DFT results

r2SCAN-L run on monoclinic NbTaB3 (C2/m, monoclinic), SL with (m, n) = (2, 2) (remark: doubtful: it includes the strain energy of another functional's geometry) finished: energy of formation = -0.73 eV/atom